Q: What does r2SCAN+rVV10 give for the band of the Si-O stretch of O bonded to Si and Y (the higher in wavenumber of 2 such; one mode per cell) at the reacting site after the step Y-O-H* + HfCl4 → Y-O-HfCl3* + HCl (earlier: YCp3 binds at O-H and loses Cp as CpH, then H2O replaces the grafted group's Cp with OH, releasing CpH (twice)) on α-cristobalite SiO2(101) with 4.9 single silanols per nm² (1.6 nm² cell) (remark: such values missed their lab check in r2SCAN+rVV10; one OH had gained or lost an atom beforehand, which the equation doesn't show; the product may have lower forms)?
A: The wave number (harmonic) is 1085 cm-1 and the harmonic freq. (deuterated, H → D) is 1084 cm-1.